Calculated properties

the gas-phase dissociative electron attachment e⁻ + Si(OEt)4 → Si(OEt)3⁻ + OEt | B2GP-PLYP-D3(BJ)//ωB97X-D3(BJ) (remark: not checked against measurements; a structure keeps a stray imaginary mode) | Eth (thermochemical, 0 K) 3.97 eV
amorphous In-Ga-O with In:Ga = 3:1, In atom (bonded to 5 O at 2.05 to 2.30 Å), quenched sample no. 4, free of defects | LAK on r2SCAN geometries (remark: such values missed their lab check, which had only other elements; a learned potential made the glass) | indium-115 quadrupolar coupling C_Q -147 MHz
bare Ru(0001), N atom (in C2H6N; bonded to 2 C, and to 2 Ru of the surface) of the adsorbed product of the step Ta(NMe2)5 → Ta(NMe2)4* + NMe2*, coverage 0.99 per nm² | PBEsol ΔSCF on r2SCAN+rVV10 geometries (remark: not checked against measurements; the product may have lower forms) | N 1s BE shift (adsorbate-free surface WF added, ref. avg. of inequivalent N atoms bonded to 2 C and Ta in PDMAT gas) 0.95 eV
an O vacancy holding one H in amorphous Ga-Zn oxide (Ga:Zn = 5:1), Fermi level at the conduction band minimum, against ½O2 and ½H2 | HSE06 (relaxed in HSE06) (remark: a learned potential made the glass; not checked against measurements) | std. dev. of formation energy over sites, q = +1 0.41 eV | std. dev. of formation energy over sites, q = -1 0.42 eV
Ir (space group Fm-3m), randomly placed interstitial O atoms, 12.0 per 100 lattice sites | DFT-PBEsol | DOS at EF 0.95 states/(eV atom)
monoclinic HfO2(-111) hydroxylated to 2.3 bridged and 2.3 terminal OH groups/nm², surface Hf atom (bonded to 6 O, and to Cl of the adsorbate; 1.6 Å below the adsorbate-free surface's top heavy atom; one of 2 alike) beside intact adsorbed HfCl4, areal coverage of 0.76 per square nanometer | r2SCAN+rVV10 (remark: partly dissociated, with a bond stretched by over 18%; at best metastable, as a reacted form is lower; a bond of the surface opens) | shortest Hf-O bond distance 2.00 Å | largest bonded Hf–O distance 2.30 Å | surface–adsorbate Hf–Cl bond length 2.65 Å
reaction Al(dmap)Cl* → AlCl* + dmap* on Al/Ni-terminated NiAl(110), dmap: 1-dimethylamino-2-propoxide | r2SCAN+rVV10//rev-vdW-DF2 (remark: this method puts whole depositions too far uphill) | reaction energy relative to isolated adsorbed species, without coadsorbate interactions 1.08 eV
alpha-quartz SiO2 (space group P3221), Ir on Si's site, charge +2, spin 1/2, about C2 symmetry, nucleus: O with 1 Si at 1.74 Å and 1 Ir at 1.80 Å, 1.8 Å from the atom with the most spin, mean of 2 alike | PBEsol on HSE06 geometries | a_iso(¹⁷O) -6.66 MHz | oxygen-17 anisotropic hyperfine constant b, defined by A∥ = a + 2b -23.9 MHz | ¹⁷O quadrupolar coupling constant CQ -7.93 MHz | N↑ − N↓ in the atom's Voronoi cell 0.137 electrons
glassy InGaZnO4, O atom (bonded to 2 In and 1 Ga; 3.91 Å from the defect) at interstitial H (charge -1; as H on metal; nearest metals In at 1.9 Å, In at 2.0 Å, Zn at 3.3 Å, Zn at 3.3 Å and Ga at 3.3 Å) | LAK on r2SCAN geometries (remark: such values missed their lab check; a learned potential made the glass; usually not the lowest form at this charge) | ¹⁷O quadrupolar coupling constant C_Q -4.69 MHz
clean Si(001)-2×1 terminated by a monolayer of Ge, reaction Si2H6(g) → SiH3* + SiH3* (dissociative adsorption; the two halves go to neighbouring atoms of two dimers in one row) at whichever two nearby dimer atoms give the lowest path (bare Ge and bare Ge), in-plane supercell area 2.36 nm² | RPBE//r2SCAN+rVV10 (remark: not checked against measurements) | adsorption energy prior to reaction, negative for binding 0.20 eV | energy change on going from the separated reactants to the product -0.83 eV | reaction energy for the lowest-energy site found, from separated reactants to product -1.09 eV
ZrO2 (space group Pca21), Gd on Zr's site, with the pure elements as reservoirs | hybrid DFT (HSE06) (remark: a hybrid suits this metal reservoir poorly; the guest's 4f shell is frozen; not checked against measurements) | defect formation energy at mid-gap 1.01 eV | q minimizing the formation energy E_f(q) at EF = Eg/2 above the VBM -1 e | formation energy E_f of the defect with charge +1 for a Fermi level at the top of the valence band 2.16 eV | formation energy E_f of the defect with charge -1 for a Fermi level at the top of the valence band 3.77 eV
Mo3Al (space group Pm-3n, cubic), Al on Mo's site paired with one Mo vacancy | DFT-PBEsol (remark: not checked against measurements) | pairing energy (Mo vacancy and Al on Mo's site, positive means attraction) 0.74 eV
Si (space group Fd-3m, cubic), interstitial Cr at the 90° Shockley partial, Burgers vector 1/6⟨112⟩, line along ⟨110⟩, glide plane (111), core structure: glide set, with the double-period reconstruction, one defect per 15.4 Å of line | HSE06 on r2SCAN geometries (remark: not checked against measurements) | lowest-formation-energy charge state in the dislocation core, EF at midgap 1 e | lowest-formation-energy charge state in the bulk crystal, EF at midgap 1 e
the gas-phase dissociation Ga(OH)3 → Ga(OH)2 + OH | r2SCAN-D4//ωB97X-D3(BJ) (remark: not checked against measurements) | bond dissociation energy (BDE) at 0 K 4.14 eV
gaseous (1,5-cyclooctadiene)dimethylplatinum (PtMe2(cod)), Pt atom (bonded to 6 C), single molecule in vacuum | r2SCAN ΔSCF on r2SCAN+rVV10 geometries (remark: its lab check passed, but lacked some of these elements; its calibration, in a metal, may not carry over; less sure for a transition metal in a compound) | platinum 4f7/2 ionisation energy referred to the vacuum level and calibrated against one measured line 78.23 eV
reaction Si(CH3)2(N(CH3)2)* → N(CH3)2* + Si(CH3)2* on Mo(110) | r2SCAN+rVV10//rev-vdW-DF2 (remark: the same calculation in rev-vdW-DF2 missed its lab check) | reaction barrier measured from the adsorbed reactant 0.75 eV
free pair of neutral xenon and bismuth atoms, lowest potential curve found, separated-atom asymptote set to zero | scalar-relativistic LDA (remark: not checked against measurements) | V(r = 0.4 Å) 9410.3 eV | V(r = 0.45 Å) 6632.8 eV | V(r = 0.5 Å) 4835.7 eV | V(r = 0.6 Å) 2708.4 eV | V(r = 0.7 Å) 1585.4 eV | V(r = 0.8 Å) 978.7 eV
the gas-phase dissociative electron attachment e⁻ + ScCl2(SH) → ScCl2⁻ + SH | ωB97M-V//ωB97X-D3(BJ) (remark: not checked against measurements) | Eth (thermochemical, 0 K) 2.30 eV
gas-phase dissociative ionization e⁻ + Hf(NEtMe)2 → Hf(NEtMe) + NEtMe⁺ (rearranged) + 2 e⁻ | B2GP-PLYP-D3(BJ)//ωB97X-D3(BJ) (remark: not checked against measurements) | Eth (thermochemical, 0 K) 9.12 eV
amorphous In-Ga-Zn oxide (In:Ga:Zn = 1:1:4), In atom (neighbours O at 2.09, 2.12, 2.17, 2.19, 2.35 and 2.46 Å; nearest metal Zn at 2.97 Å; 3.96 Å from the defect) at interstitial H (charge +1; as a hydroxyl; nearest metals Zn at 2.4 Å, Ga at 2.5 Å, Zn at 2.7 Å, Zn at 2.7 Å and Zn at 2.7 Å) | LAK ΔSCF on r2SCAN geometries (remark: not checked against measurements; a learned potential made the glass; includes a lasting rearrangement of the glass; without the cell's charged background, about 0.2 eV higher per unit of positive charge) | In 3d binding energy relative to the average for indium in the defect-free film 0.20 eV
reaction CH3C(O)OOH + Ge(SiH3)3(OSiH3) → CH3COOH + Ge(SiH3)2(OSiH3)2 in aqueous solution, non-ionized species at 1 mol·L⁻¹ in pure water, solvent not modeled explicitly | ωB97M-V/C-PCM//B3LYP-D4 (remark: checked against only a few measurements) | Gibbs free energy change for the reaction at 25 °C -440.3 kJ/mol
amorphous indium gallium zinc oxide with an atomic ratio of In:Ga:Zn = 1:1:2, Ga atom (bonded to 4 O at 1.81 to 1.86 Å), quenched sample no. 2, free of defects | DFT (r2SCAN) (remark: such values missed their lab check; a learned potential made the glass) | ⁷¹Ga quadrupole coupling constant (C_Q) 12.1 MHz | EFG asymmetry parameter η 0.89
free pair of neutral phosphorus and barium atoms, lowest potential curve found, separated-atom asymptote set to zero | scalar-relativistic ωB97M-V (remark: not checked against measurements) | V(r = 0.25 Å) 8705.2 eV | V(r = 0.3 Å) 5790.4 eV | V(r = 0.35 Å) 3921.2 eV | V(r = 0.4 Å) 2744.0 eV | V(r = 0.45 Å) 1991.5 eV | V(r = 0.5 Å) 1492.4 eV
gaseous GaBrI⁺, singlet, cation of: bromoiodogallium | ωB97X-D3(BJ) | gallium–bromine distance 2.165 Å | gallium–iodine distance 2.340 Å | Br–Ga–I interatomic angle 180 degrees
Al(C2H5)2* + TiCl4* -> Al(C2H5)2Cl* + TiCl3* on Al-terminated Al3Ti (110) | harmonic transition-state theory on rev-vdW-DF2 (remark: this method missed its lab check on barriers) | log10 of the forward rate constant in s⁻¹ at 200 °C, per site at unit coverages 7.3 | log10 of the forward rate constant in s⁻¹ at 300 °C, per site at unit coverages 8.2 | log10 of the forward rate constant in s⁻¹ at 400 °C, per site at unit coverages 8.9 | log10(k_rev/s⁻¹) at 300 °C, per site at unit coverages 11.0
gas-phase dissociative ionization e⁻ + MoO2Me → Mo(O)Me + O⁺ + 2 e⁻ | PBE0-D3(BJ)//ωB97X-D3(BJ) (remark: not checked against measurements) | Eth (thermochemical, 0 K) 20.15 eV
amorphous indium gallium zinc oxide with an atomic ratio of In:Ga:Zn = 4:2:3, In atom (bonded to 6 O at 2.03 to 2.33 Å), quenched sample no. 4, free of defects | LAK on r2SCAN geometries (remark: such values missed their lab check, which had only other elements; a learned potential made the glass) | indium-115 quadrupolar coupling C_Q 271 MHz
gas-phase reaction RuF3 + NH3 → RuF2(NH2) + HF | transition-state theory on ωB97M(2)//PBE0-D3(BJ) (remark: not checked against measurements; the saddle lies below the separated products; a ground state's spin is unsure; the reactants first form a complex; the products need a change of spin; the barrier from the reactants' complex may be much higher) | log10 of the pseudo-first-order rate coefficient (s⁻¹) at 200 °C under 100 Pa of the co-reactant 6.8 | log10 of the pseudo-first-order rate coefficient (s⁻¹) at 300 °C under 100 Pa of the co-reactant 6.0 | log10 of the pseudo-first-order rate coefficient (s⁻¹) at 400 °C under 100 Pa of the co-reactant 5.5
gaseous HfCp2Br2⁻, doublet, anion of: dibromobis(cyclopentadienyl)hafnium | ωB97X-D3(BJ) | shortest distance from the central hafnium atom to a ligand carbon atom 2.433 Å | largest Hf–C separation between centre and ligand 2.545 Å | r(Hf-Br) (center to ligand) 2.691 Å | Br–Hf–Br interatomic angle 88 degrees | smallest angle at Hf between Br and a Cp ring centroid 106 degrees | largest Br–Hf–cyclopentadienyl angle 107 degrees
alpha-Si3N4 (space group P31c, trigonal), Zr dopant on a Si site (ZrSi), substitutional on Wyckoff letter c (multiplicity 6), nitrogen coordination number 4, mean neighbour distance 1.74 Å | r2SCAN with HSE06 band edges (remark: a charge may not be stable; a further charge may be stable; the carriers may be the host's own) | lower end of the stable charge-state range -4 e
WSi2 (space group I4/mmm, tetragonal), vacancy-mediated Co diffusion, substitutional on the Si site, paired with V_Si | PBEsol on r2SCAN geometries (remark: not checked against measurements; activation energies built on it missed their lab check) | Em in the (001) plane 0.31 eV | upper bound on the migration barrier for three-dimensional diffusion 2.00 eV | energy of the highest solute–vacancy exchange transition state above the lowest-energy solute–vacancy pair 0.13 eV
regular Si-Si bond near the SiO2/strained-Si0.5Ge0.5(001) interface (lattice-matched in plane to Si), 1.6 Å into the Si0.5Ge0.5 from interface 1, total charge 0, reaction: among the atoms of Si-Si + H2O, a step that breaks Si-Si and O-H and forms Si-O, Si-H and Si-O | r2SCAN+rVV10 (remark: one path at one site in one model; not checked against measurements) | EFS − EIS 0.27 eV